DFT results

compound & symmetry & case & functional & lowest optical-branch frequency at the BZ center (negative for an imaginary mode) [cm^-1] \\
\hline
Hg$_{2}$MgS$_{3}$ & Cc & +2.4% [010] uniaxial strain & hybrid DFT (HSE06) & 27.25 \\